r²SCAN+SOC gives neutral V_Pd in InAuPdY (space group F4̄3m) (32-atom supercell, referenced to the pure elements) (remark: doubtful: it includes the strain energy of another functional's geometry) a formation energy E_f of 0.79 eV.
DFT (PBEsol) gives the (100) surface of Co3Cu4 (space group I4mm) (6.2 Å film) a calculated E_gap of 0.00 eV.
PBEsol+DMFT gives Sc8MnFeCu6 (space group Fmmm) a largest persistent d-electron local moment in the paramagnet of 2.951 μB and a largest instantaneous d-shell magnetic moment of 3.212 μB.
HISS predicts that LaTeO₄F (space group C2/m) has an electron effective mass of 0.84 m₀.
r2SCAN meta-GGA gives Pd₂Pt₄Mg₂B(101) (space group I4/mmm) (t_film = 4.6 Å) a workfunction of 5.28 eV.
HSE06 hybrid DFT predicts that Mo₃Ti₅(110) (space group P4/mmm) (t_film = 9.0 Å) has a calculated E_gap of 0.00 eV. In experiments on bulk Ti0.625Mo0.375 (alloy, bcc, Im-3m), the band gap is 0 eV (a metal, no gap).
r2SCAN meta-GGA predicts that V₂KBr₂Cl₄ (space group C2) has a density of states within about 0.4 eV of the Fermi energy of 0.443 states/eV per atom, a spin polarization near EF of 100 %, a highest spin magnetic moment among all atomic sites of 2.318 μB and an E_mix (ref. KV₂Cl₆ and KV₂Br₆, both P3̄1m) of -6.764 meV/atom.
r2SCAN meta-GGA predicts that Ni_Pb in clausthalite (lead selenide) (substituted fraction x = 1/16) has a M_tot per cell of 2 μB and a highest spin magnetic moment among all atomic sites of 1.407 μB.
r2SCAN meta-GGA predicts that neutral V_As (site 4 of 4) in Ga₄InNAs₄ (space group R3m) (40-atom supercell, referenced to the pure elements) has a formation energy E_f of 3.25 eV.
r2SCAN meta-GGA gives SnNi₃(100) (space group I4/mmm) (t_film = 5.6 Å) an average nearest-neighbor distance ⟨dNN⟩ of 2.495 Å, a distance between the top and bottom atomic planes of the slab of 4.148 Å and a closest atom–atom distance of 2.435 Å.
DFT (PBEsol) predicts that Sr_Ba (next to 8 As and 6 Pd) in Pd₃Ba₂As₃ (space group Immm) (substituted fraction x = 1/8) has a density of states within about 0.4 eV of the Fermi energy of 0.378 states/eV per atom.
rMS-RPBEl gives Cd_Cu in CuNi₄La (space group F4̄3m) (substituted fraction x = 1/4) (remark: doubtful: it includes the strain energy of another functional's geometry) a substitutional energy of -0.61 eV.
rSCAN predicts that BaSr2CaSb2O (space group I4mm) has a formation energy of -1.79 eV/atom.
vdW-DF2 gives Cl_S (site 3 of 3) in CuLa₃SiS₇ (space group P6₃) (substituted fraction x = 1/28) a calculated largest eigenvalue gap in the neighborhood of the Fermi level of 1.855 eV and a calculated energy separation between the highest filled and lowest empty states of 0.000 eV.
r2SCAN meta-GGA predicts that As_O in ferroelectric lithium niobate (substituted fraction x = 1/24) has a unit-cell parameter a of 5.220 Å, a unit-cell parameter c of 14.03 Å and a volumetric strain based on volume per atom of 4.676 %.
DFT (PBEsol) gives europium hydride bromide(100) (space group P4/nmm) (t_film = 10.1 Å) a distance between the top and bottom atomic planes of the slab of 8.457 Å and a closest atom–atom distance of 2.305 Å.
r²SCAN+D3(BJ) gives neutral V_Te (site 2 of 2) in Te₃Se₄ (space group C2/m) (35 atoms/cell) an average outward displacement of the defect's nearest neighbors of -0.037 Å and a maximum change in position of a host atom of 0.596 Å.
optB88-vdW gives the (10-11) surface of BaMg2Ag2Ga2 (space group R-3m) (7.8 Å film) a density of states within about 0.2 eV of the Fermi energy of 0.542 states/eV per atom.
DFT-LDA predicts that Cr substituting for Mo in TaMoN (space group P4/nmm) (1 in 8) has a density of states within about 0.4 eV of the Fermi energy of 0.298 states/eV per atom.
SevenNet-0+D3(BJ) (machine-learned potential) predicts that Mg₄SiGeO₈ (space group F4̄3m) has a modulus of rigidity (Hill average) of 102.6 GPa, a VRH Young's modulus of 256.1 GPa, an ω_max(Γ) of the simulation cell of 787.7 cm-1, an E_mix (ref. Mg₂SiO₄ and Mg₂GeO₄, both Fd3̄m) of 2.866 meV/atom, an isotropic Poisson ratio (VRH) of 0.248 and a longitudinal wave velocity of the polycrystalline aggregate of 8.809 km/s.
DFT (PBEsol) predicts that AlRu₄Ta₃ (space group R3̄m) has an average volume per atom of 14.9 A^3/atom.
HSE06 hybrid DFT gives Ge_Ti in titanium disilicide (space group P3₂12) (substituted fraction x = 1/9) a substitutional energy of 4.32 eV.
HSE06 hybrid DFT gives a (100) slab of AuGeTe₄ (≈10-Å-thick layer, indices in the ordered crystal's lattice basis) a workfunction of 5.00 eV.
WC gives SnCu₂Sr (space group R3̄m) (remark: doubtful: it includes the strain energy of another functional's geometry) a formation energy of -0.28 eV/atom.
DFT (PBEsol) predicts that the (100) surface of orthorhombic LaYO3 (space group Pnma) (12.1 Å film) has an E_vac − E_VBM of 5.21 eV.
DFT (PBEsol) predicts that CuGdO₂ (space group R3̄m) has a unit-cell parameter a of 3.590 Å, a unit-cell parameter c of 16.88 Å, a mass density of 6.686 g/cm³, an average nearest-neighbor distance ⟨dNN⟩ of 1.923 Å and a closest atom–atom distance of 1.795 Å.
DFT (PBEsol) predicts that RhCr (space group Cmmm) has an average volume per atom of 12.5 A^3/atom.
HSE06 hybrid DFT predicts that As_Ge (site 1 of 3) in ordered Si₀.₅Ge₀.₅ (space group P6̄m2) (substituted fraction x = 1/24) has a calculated largest eigenvalue gap in the neighborhood of the Fermi level of 0.243 eV and a calculated energy separation between the highest filled and lowest empty states of 0.000 eV. As measured, Si0.5Ge0.5 (alloy, amorphous) has an optical gap of 1.43 eV (film, hydrogenated a-Si,Ge:H, about 50 at.% Ge, magnetron sputtered, Tauc plot).
DFT (PBEsol) predicts that Al₂Y₃S₆ (space group C2/m) has an average volume per atom of 19.8 A^3/atom.
r2SCAN meta-GGA predicts that Br_Te in Ag₃SiTe₄ (space group I4̄2m) (substituted fraction x = 1/16) has a density of states within about 0.4 eV of the Fermi energy of 0.452 states/eV per atom.
HISS predicts that Br_O (site 1 of 3) in BiAg₂O₃ (space group Pnn2) (substituted fraction x = 1/12) has a calculated energy separation between the highest filled and lowest empty states of 1.152 eV, a M_tot per cell of 1 μB and a highest spin magnetic moment among all atomic sites of 0.195 μB.
r2SCAN meta-GGA predicts that the (001) surface of Ca4IrCu (space group C2/c) (10.6 Å film) has an average nearest-neighbor distance ⟨dNN⟩ of 2.838 Å, a distance between the top and bottom atomic planes of the slab of 9.748 Å and a closest atom–atom distance of 2.622 Å.